Calculated properties

rev-vdW-DF2 gives O3 adsorbed on TiN(111), with a full layer of O in the places of the next N (coverage 1.08 per nm², intact) (remark: an idealized termination; at best metastable, as a reacted form is lower in r2SCAN+rVV10; a bond of the surface opens) a shortest adsorbate–surface O–Ti distance of 1.90 Å.